Calculations on the (10-10) facet of In1 N1 (6.2 Å thick film) with PET-OMat-S+D3(BJ) (machine-learned potential) yield a γ_surf of 1.42 J/m^2.

With LDA, we obtain for the (100) surface of In5As2Sb3 in I-4m2 (4.6 Å film) (remark: doubtful: it includes the strain energy of another functional's geometry) a γ_surf of 0.46 J/m^2.

With PET-MAD-S 1.6+D3(BJ) (machine-learned potential), we obtain for the (001) surface of rock-salt CaS in Fm-3m (14.1 Å film) a γ_surf of 0.66 J/m^2.

Calculations on the (010) facet of Hf2 N5 Nb1 Ti2 in Imm2 (6.6 Å thick film) with r2SCAN (remark: doubtful: it includes the strain energy of another functional's geometry) yield a γ_surf of 1.51 J/m^2.

With PBEsol, we obtain for the (11-20) facet of Ca3 O4 Sr1 in R-3m (5.2 Å thick film) a γ_surf of 1.60 J/m^2.

Calculations on the (11-20) surface of GdY2N3 in P-3m1 (5.2 Å film) with SevenNet-l3i5+D3(BJ) (machine-learned potential) yield a γ_surf of 2.60 J/m^2.

Calculations on the (10-10) facet of CsNiCl3-type CsCdBr3 (13.2 Å thick film) with PBE yield a γ_surf of 0.08 J/m^2.

Calculations on the (010) facet of Mo1 O4 W1 in Cmmm (14.0 Å thick film) with PBE yield a γ_surf of 1.20 J/m^2.

Calculations on the (11-20) surface of WC-type VN in P-6m2 (9.5 Å film) with WC (remark: doubtful: it includes the strain energy of another functional's geometry) yield a γ_surf of 3.82 J/m^2.

Calculations on the (11-20) facet of Bi1 Sb1 in R3m (6.7 Å thick film) with rSCAN (remark: doubtful: it includes the strain energy of another functional's geometry) yield a γ_surf of 0.44 J/m^2.

With PBE, we obtain for the (100) facet of Si2 Ti1 Zr1 in Pmn21 (7.5 Å thick film) a γ_surf of 1.82 J/m^2.

With PBE, we obtain for the (110) facet of β-Y2Si2O7 in C2/m (16.3 Å thick film) a γ_surf of 0.91 J/m^2.